Simulation summary

crystal & space group & case & theory & remark & result & observed \\
\hline
tetragonal Ca$_{3}$Mn$_{2}$O$_{7}$ & - & - & r²SCAN+rVV10 & not the ground state & largest local magnetic moment (spin contribution) 2.679 Bohr magnetons & - \\
NiAlCl$_6$ & C2/m & biaxial ε$_∥$ = +4.5%, (100) plane & HSE06 hybrid DFT & - & largest local magnetic moment (spin contribution) 1.071 Bohr magnetons & - \\
As$_{2}$CuU & P4/nmm & +1.5% biaxial strain in the (001) plane & HSE06 hybrid DFT & doubtful: differences from other cells or methods may come from unequal k-meshes, smearings or other settings & largest local magnetic moment (spin contribution) 2.014 Bohr magnetons & - \\
Cl$_{12}$NiTa$_{2}$ & P$\bar{1}$ & -3.6% uniaxial strain along [100] & rVV10 & - & largest local magnetic moment (spin contribution) 1.468 Bohr magnetons; total energy per atom referenced to zero strain 4.283 meV/atom; stress along the uniaxial loading direction (positive for tension) -1.642 GPa & - \\
C12H36Cl12O6S6Tc3 & P-1 & at 3 GPa & vdW-DF-cx & - & largest local magnetic moment (spin contribution) 2.287 Bohr magnetons & - \\
CrRbSe$_{2}$ & R$\bar{3}$m & - & LDA (VWN) & - & largest local magnetic moment (spin contribution) 2.889 Bohr magnetons & - \\
Br$_{5}$FeRb$_{2}$ & I4mm & - & r2SCAN meta-GGA & not the ground state & largest local magnetic moment (spin contribution) 3.875 Bohr magnetons & - \\
AsFeO$_{6}$Sr$_{2}$ & I4/m & spins alternating (001) planes & DFT (PBEsol) & - & largest local magnetic moment (spin contribution) 3.797 Bohr magnetons; median optical transition energy 3.421 eV; total energy with respect to the ferromagnetically initialised solution -144.8 meV per Fe atom & - \\
HoNaO$_{2}$ & C2/m & P2/m order with 50% unlike pairs & HSEsol & - & largest local magnetic moment (spin contribution) 3.954 Bohr magnetons; configurational energy (R$\bar{3}$m ordering taken as zero) 0.000 meV/atom & - \\
Mg$_{3}$MnO$_{4}$ & Cmmm & on the lattice of Mg3CuO4 & HSE06 hybrid DFT & - & largest local magnetic moment (spin contribution) 4.314 Bohr magnetons & - \\
spinel GeNi$_{2}$O$_{4}$ & - & at 7.5 GPa & DFT (PBEsol) & - & largest local magnetic moment (spin contribution) 1.533 Bohr magnetons; median optical transition energy 4.519 eV & GeNi2O4 (spinel, Fd-3m) at ambient pressure: ordered moment = 2.2 μB (for Ni, neutron diffraction) \\
NpSi$_{2}$ & C2/c & - & HSE06 hybrid DFT & doubtful: the result may have an error that comes from the set-up or the analysis & largest local magnetic moment (spin contribution) 3.537 Bohr magnetons & - \\
F$_{6}$MoPb & I4/m & - & HSE06 hybrid DFT & - & largest local magnetic moment (spin contribution) 1.742 Bohr magnetons & - \\
Co$_{2}$O$_{4}$PdSi & Fmm2 & -3% biaxial strain in the (001) plane & mBEEF & - & largest local magnetic moment (spin contribution) 2.511 Bohr magnetons; total energy per atom referenced to zero strain 12.01 meV/atom; average in-plane stress (tensile positive) -4.983 GPa & - \\
NiO$_{4}$Pb$_{3}$ & R$\bar{3}$c & - & r2SCAN meta-GGA & - & largest local magnetic moment (spin contribution) 1.386 Bohr magnetons & - \\
HoLiO$_{2}$ & R$\bar{3}$m & - & HSE06 hybrid DFT & - & largest local magnetic moment (spin contribution) 3.954 Bohr magnetons & - \\
MnPd & P4/mmm & at 12 GPa & PBEsol+SOC & not the ground state & largest local magnetic moment (spin contribution) 3.730 Bohr magnetons; highest atom-resolved orbital moment m$_{L}$ in absolute value 0.028 Bohr magnetons & MnPd (CuAuI type, P4/mmm) at ambient pressure: ordered moment = 4.4 μB (for Mn, 298 K, neutron diffraction) \\
O$_{5}$Pr$_{2}$S$_{2}$Zr$_{2}$ & I4/mmm & - & r2SCAN meta-GGA & doubtful: the cell isn't fully relaxed & largest local magnetic moment (spin contribution) 1.872 Bohr magnetons & - \\
AuF$_{6}$Ir & R$\bar{3}$ & - & DFT-LDA & - & largest local magnetic moment (spin contribution) 0.381 Bohr magnetons & - \\
GeNiS$_{3}$ & P$\bar{3}$1m & - & PBEsol+SOC & - & largest local magnetic moment (spin contribution) 0.359 Bohr magnetons; highest atom-resolved orbital moment m$_{L}$ in absolute value 0.025 Bohr magnetons & - \\
Br$_{2}$Cl$_{4}$KNiSb & C2 & - & PBEsol+SOC & - & largest local magnetic moment (spin contribution) 1.431 Bohr magnetons; highest atom-resolved orbital moment m$_{L}$ in absolute value 0.133 Bohr magnetons & - \\
Hf$_{2}$O$_{8}$TiV & C222 & -1% biaxial strain in the (100) plane & HSE06 hybrid DFT & - & largest local magnetic moment (spin contribution) 0.874 Bohr magnetons & - \\
Cl$_{3}$MnRb & P4/mbm & spins up-up-down & LDA+U & - & largest local magnetic moment (spin contribution) 4.566 Bohr magnetons; E − E(FM start) -14.76 meV per Mn atom & Cl3MnRb (phase not stated): ordered moment = 3.9 μB (for Mn, 4.2 K, from (100)+(003)+(101) magnetic lines, neutron diffraction) \\
CuO$_{3}$Si & Pmma & -2.4% biaxial strain in the (001) plane, other dimensions held & PBE0 & not the ground state & largest local magnetic moment (spin contribution) 0.750 Bohr magnetons & - \\